Simulation summary

| formula | space group | functional | result |
|---|---|---|---|
| ScZn5 | C2/m | r²SCAN | mean Bader basin volume (Sc) 11.4 Å³; mean Bader basin volume (Zn) 16.6 Å³ |
| HfMnAs2 | P-6m2 | r2SCAN + spin-orbit coupling | magnetic anisotropy constant -0.46 MJ/m³; magnetic anisotropy energy -0.22 meV per magnetic atom |
| rubidium potassium thallium chloride (RbK2TlCl4) | #10 | r2SCAN+rVV10 | mean Bader basin volume (Rb) 28.0 Å³; mean Bader basin volume (K) 21.3 Å³; mean Bader basin volume (Tl) 33.3 Å³; mean Bader basin volume (Cl) 37.6 Å³ |
| europium rhodium hydride (EuRhH5) | #19 | r²SCAN | energy of formation -0.51 eV/atom |